Compound  Space group  System  Functional  Remark  Result
ordered CdS₀.₅Te₀.₅  No. 115  (110) in-plane biaxial strain of +1.5%  WC  without LO-TO splitting  highest Γ-point phonon frequency 231 1/cm
BaPI  Cc  +0.8% biaxial strain in the (010) plane  GGA-PBE  -  lowest zone-centre optic mode frequency (negative when imaginary) 30.53 1/cm
Mo₃ReS₈  No. 44  (010) in-plane biaxial strain of -1%  vdW-DF  -  average volume per atom 19.6 Å³ per atom
SiGe  Ama2  on the lattice of SiSn  GGA-PBEsol  -  average nearest-neighbour interatomic distance 2.560 angstrom; ⟨d⟩ from the Ge site to its 4 NNs 2.613 angstrom